Calculated properties

Cu7Sn (Fm-3m) by SevenNet-0 (machine-learned potential) → minimum optical phonon frequency ω_min at the Γ point (imaginary modes negative) 63.59 cm-1
GdSb2O4Cl (P4/mmm) by N12 → minimum optical phonon frequency ω_min at the Γ point (imaginary modes negative) 64.88 cm-1